First-principles data

- Ni₃InSn₅ (P6/mmm), neutral interstitial nitrogen atom (Nᵢ), 27-atom cell: HSE06 hybrid DFT DOS near EF (about ±0.4 eV) 0.393 states/eV per atom
- RhNi₅Cu₆ (001) (P2/m), 6.1 Å film: r2SCAN meta-GGA (remark: doubtful) γ_surf 1.85 J/m2